| Compound | Space group | Case | Method | Remark | Result |
|---|---|---|---|---|---|
| nitrogen at the asymmetric Σ75 (3 -4 0)/(2 -11 10) grain boundary with 52.2° misorientation in body-centered cubic molybdenum | - | lowest configuration found in the search, areal density 5.37 solute atoms/nm² | PBEsol + Landauer transport | the same calculation in r2SCAN missed its lab check on pure metals' clean boundaries | specific resistance added to the clean boundary's 0.194 fΩ m²; specific resistance 1.10 fΩ m²; mean electron reflection probability (incident from the (3 -4 0) grain) 57.5 %; mean electron reflection probability (incident from the (2 -11 10) grain) 56.9 %; Landauer conductance per area 0.5202 ×10¹⁵ S/m² |
| gaseous TaF | - | - | ωB97M(2)//PBE0-D3(BJ) | spin-orbit coupling is treated only roughly | energy of the quintet relative to the triplet 51.9 kJ/mol; energy of the broken-symmetry singlet relative to the triplet 36.9 kJ/mol |
| the gas-phase ion-pair formation e⁻ + WEtF5 → WEtF4⁺ + F⁻ + e⁻ | - | - | ωB97M-V//ωB97X-D3(BJ) | not checked against measurements | thermochemical threshold energy at 0 K 9.13 eV |
| W at the Mo(110)/TiN(001) coincidence interface | - | one impurity atom per 0.84 nm², near-coincidence match of 12:10 surface cells, in-plane rotation 26.2°, misfit accommodated by straining TiN -1.9% and -4.1% | r2SCAN | this method missed its lab check; an idealized interface, with no sites tried inside the TiN; the fracture surfaces are metastable | Rice-Wang change in the work of separation per solute atom (negative if embrittling) (solute on the Mo fracture surface) -0.01 eV; change in the work of separation per area (solute on the Mo fracture surface) 0.00 J/m² |
| one Cr atom on free-standing monolayer h-BN with a four-atom hole (one B and its three neighbours) | - | where it lands | r²SCAN+rVV10 | - | Bader charge of Cr 0.82 e; Hirshfeld moment of Cr 3.96 μB; net spin moment 4 μB; shortest Cr-B distance 2.31 Å |
| amorphous InGaZnO4 | - | - | HISS | a learned potential made the glass; larger cells give narrower gaps | calculated gap with tail states 3.39 eV |
| La,Nb-codoped polar orthorhombic HfO2 (Pca2₁) with 6.25% La and 6.25% Nb on the cation sites | - | zero pressure, one Hf28La2Nb2O64 SQS | HSE06 on r²SCAN+rVV10 geometries | not checked against measurements | calculated band gap (counting any defect levels) 4.59 eV |
| MgO:Be (rock salt, 2 Be_Mg in 16 f.u.) | - | one quasi-random cell, (111) film at +2% biaxial strain, space group P1, pseudocubic axes a ≤ b ≤ c, single domain at 0 K and fixed strain | r²SCAN+rVV10 with PBEsol's Born charges and ε∞ | not checked against measurements; r2SCAN+rVV10 missed a lab check of how strain shifts anatase's soft mode; r2SCAN+rVV10 misses the rise in permittivity seen in real (Be,Mg)O films | polarization induced by 1 MV/cm (normal to the film, in the softer sense) 0.81 μC/cm²; energy density stored at 1 MV/cm (normal to the film, in the softer sense) 0.41 J/cm³ |
| monoclinic HfO2 | P21/c | Os on Hf's site, net spin 1 μB at charge +3 and 2 μB at charge +2 | r2SCAN | the host also self-traps holes; such energies were too low in their lab check | vertical photoionization energy (hole release from charge +3) 0.76 eV |
| adlayer of NiCp on Ni(111) | - | simulation cell of 1.32 nm² in the surface plane | RPBE//rev-vdW-DF2 | not checked against measurements; lies above a mixture of thinner and denser layers in rev-vdW-DF2 | mean formation energy per adsorbate (2.3 per nm², against Ni(s), CH4(g) and H2(g)) 6.93 eV |
| decomposition of adsorbed SiH3SiH2SiH2 to adsorbed SiH3SiH2 and adsorbed SiH2 on Co/Si-terminated CoSi(100) | - | - | rev-vdW-DF2 | this method missed its lab check; an adsorbate has partly split; only an estimate, as no saddle converged | activation barrier from the adsorbed reactant 0.61 eV |
| gas-phase dissociative ionization e⁻ + InMe2(GeH3) → InMe2⁺ + GeH3 + 2 e⁻ | - | - | r²SCAN-D4//ωB97X-D3(BJ) | not checked against measurements | thermochemical threshold energy at 0 K 8.37 eV |
| carbon | Fd-3m | compression ∥ [110], all other σij = 0 | RPBE | not checked against measurements | ideal compressive strength (first peak of the true stress) 435.6 GPa; engineering compressive strain at the peak stress 22 % |
| magnesium monoxide | - | lead at the magnesium position (Pb(Mg)), dopant-favourable growth limit, (Δμ_Pb, Δμ_Mg) = (0, -3.45) eV with respect to the elements | r²SCAN with HSE06 band edges | an unsure finite-size correction; not checked against measurements | formation energy with Fermi level at valence band top (charge +2) -1.90 eV |
| α-quartz silicon(IV) oxide | P3221 | interstitial carbon atom (C(i)), charge -1, spin 1/2, about C1 symmetry, nucleus: C with 1 O at 1.33 Å and 2 Si at 1.81 Å, part of the defect and with the most spin | PBEsol on HSE06 geometries | - | isotropic ¹³C hyperfine coupling a 22.6 MHz; axial ¹³C hyperfine coupling b (A∥ = a + 2b) 50.6 MHz; net spin on the atom (in its Voronoi cell) 0.566 electrons |
| pentatungsten trisilicide | I4/mcm | migration of a lattice W atom into a neighboring V_W site, 2.73 Å hop between equivalent W 16k sites, jump vector (-0.2, 0.2, 0) in fractional coordinates | PBEsol | not checked against measurements | energy barrier 2.97 eV |